Simulation summary

* D019 Fe3Ge, Mn substitutional on Fe, 1 out of 18: r2SCAN meta-GGA N(E) within ~0.4 eV of E_F 0.544 states/eV per atom, spin polarisation in the vicinity of the Fermi level -19.70 %, net spin magnetic moment per cell 42.71 μ_B, maximum site-projected spin moment 2.773 μ_B
* trigonal Mg2HfPt3 in P-3m1, No. 164: r2SCAN+D3(BJ)-ATM N(E) within ~0.4 eV of E_F 0.441 states/eV per atom
* Nb2Sn3Pb in Fdd2: optB88-vdW N(E) within ~0.4 eV of E_F 0.560 states/eV per atom
* triclinic Ca3Ni3Ga8 in P-1, No. 2: HISS N(E) within ~0.4 eV of E_F 0.234 states/eV per atom
* monoclinic CrMo2C2 in C2/m, No. 12: DFT (PBEsol) N(E) within ~0.4 eV of E_F 0.781 states/eV per atom, spin polarisation in the vicinity of the Fermi level 24.83 %, isotropic shear modulus μ (Hill approximation) 110.5 GPa, VRH-averaged elastic modulus E 293.6 GPa, maximum site-projected spin moment 1.145 μ_B, Poisson's ratio from the Hill-averaged bulk and shear moduli 0.328
* orthorhombic Hf2NiSi3 in Fmmm, No. 69: DFT-LDA N(E) within ~0.4 eV of E_F 0.265 states/eV per atom
* La2FeGaC in P4/mmm: r2SCAN+rVV10 N(E) within ~0.4 eV of E_F 0.732 states/eV per atom, spin polarisation in the vicinity of the Fermi level -6.10 %, maximum site-projected spin moment 1.924 μ_B
* tetragonal Ga6AlSn in P4/mmm, No. 123: DFT-LDA (remark: doubtful) N(E) within ~0.4 eV of E_F 0.483 states/eV per atom
* monoclinic MgAgF4 in P2_1/c, No. 14, neutral missing Ag atom, supercell of 24 atoms: r2SCAN+SOC (remark: doubtful: the average over energy may be far from the value at the Fermi level itself, and can even change the other way) N(E) within ~0.4 eV of E_F 0.246 states/eV per atom
* orthorhombic Mo2Ir3B5 in Imm2, No. 44, neutral missing Ir atom (4-fold site), supercell of 50 atoms: HSE06 hybrid DFT N(E) within ~0.4 eV of E_F 0.262 states/eV per atom
* tetragonal Cd5STe4 in I4/m, No. 87: r2SCAN meta-GGA N(E) within ~0.4 eV of E_F 0.315 states/eV per atom
* hexagonal IrAl3 in P6_3/mmc, No. 194, Sn substitutional on Ir, 25% Sn doping: r2SCAN meta-GGA N(E) within ~0.4 eV of E_F 0.187 states/eV per atom
* tetragonal Zr2CoZn in P4/mmm, No. 123, neutral Zn-on-Co antisite, supercell of 32 atoms: DFT (PBEsol) N(E) within ~0.4 eV of E_F 0.752 states/eV per atom, spin polarisation in the vicinity of the Fermi level 3.30 %, net spin magnetic moment per cell 1.398 μ_B, maximum site-projected spin moment 0.983 μ_B
* LuPd2Si in Pnma, Bi substituting for Si, 1 in 8: N12 N(E) within ~0.4 eV of E_F 0.390 states/eV per atom
* rhombohedral Ca4RhAu3 in R-3m, No. 166, neutral missing Au atom (8-fold site), supercell of 32 atoms: DFT (PBEsol) N(E) within ~0.4 eV of E_F 0.470 states/eV per atom
* monoclinic Fe3Pd4Ni in C2/m, No. 12, Co substitutional on Pd, 1 out of 16: r2SCAN meta-GGA N(E) within ~0.4 eV of E_F 0.635 states/eV per atom, spin polarisation in the vicinity of the Fermi level -60.92 %, net spin magnetic moment per cell 48.59 μ_B, maximum site-projected spin moment 3.457 μ_B
* hexagonal Ca2Cu2PAs in P-6m2, No. 187, neutral Cu-on-Ca antisite, supercell of 24 atoms: r2SCAN meta-GGA N(E) within ~0.4 eV of E_F 0.122 states/eV per atom
* Hf2ZrTiSi8 in C222: DFT (PBEsol) N(E) within ~0.4 eV of E_F 0.341 states/eV per atom
* Si4C in C2/m, neutral Si vacancy (site 3 of 4), 30-atom cell: HSE06 hybrid DFT N(E) within ~0.4 eV of E_F 0.127 states/eV per atom
* cubic HfZrCr4 in F-43m, No. 216, neutral Zr-on-Hf antisite, supercell of 24 atoms: DFT (PBEsol) N(E) within ~0.4 eV of E_F 0.807 states/eV per atom
* orthorhombic V2TiMoS8 in Pmm2, No. 25, neutral Mo-on-vanadium antisite (site 1 of 2), supercell of 24 atoms: HSE06+D3(BJ) N(E) within ~0.4 eV of E_F 0.125 states/eV per atom, spin polarisation in the vicinity of the Fermi level -6.37 %, net spin magnetic moment per cell 4.533 μ_B, maximum site-projected spin moment 1.168 μ_B
* hexagonal TiAl2 in P6_3/mmc, No. 194: HSE06 hybrid DFT N(E) within ~0.4 eV of E_F 0.287 states/eV per atom
* tetragonal YZnGa2 in P4/mmm, No. 123, La substitutional on Y, 1 out of 8: DFT (PBEsol) N(E) within ~0.4 eV of E_F 0.369 states/eV per atom
* Ti2Pd2InGa in P-6m2: DFT (PBEsol) N(E) within ~0.4 eV of E_F 0.715 states/eV per atom
* tetragonal Ta2Pd9Ga in P4/mmm, No. 123, neutral missing Pd atom (site 3 of 4), supercell of 24 atoms: DFT (PBEsol) N(E) within ~0.4 eV of E_F 0.638 states/eV per atom
* Ca2Zn3Ga4Sn in C222, In substituting for Zn (8-fold site), 1 in 9: HSE06 hybrid DFT N(E) within ~0.4 eV of E_F 0.207 states/eV per atom
* hexagonal BaRuO3 in P6_3mc, No. 186: vdW-DF3-opt2 N(E) within ~0.4 eV of E_F 0.597 states/eV per atom
* rhombohedral SnC in R-3m, No. 166, Li substitutional on Sn, 1 out of 14: TPSS N(E) within ~0.4 eV of E_F 0.170 states/eV per atom
* tetragonal VTaMo2O10 in P4mm, No. 99, W substitutional on Mo, 1 out of 4: WC N(E) within ~0.4 eV of E_F 0.249 states/eV per atom, spin polarisation in the vicinity of the Fermi level -4.55 %, net spin magnetic moment per cell 1.693 μ_B, maximum site-projected spin moment 0.739 μ_B
* tetragonal Ag5Cu2 in I4/mmm, No. 139, neutral missing Ag atom (site 3 of 3), supercell of 35 atoms: DFT (PBEsol) N(E) within ~0.4 eV of E_F 0.276 states/eV per atom
* tetragonal TaZn2Ga4 in I4/mmm, No. 139: HSE06 hybrid DFT N(E) within ~0.4 eV of E_F 0.303 states/eV per atom
* trigonal Zr6VSb2 in P31m, No. 157: DFT (PBEsol) N(E) within ~0.4 eV of E_F 0.863 states/eV per atom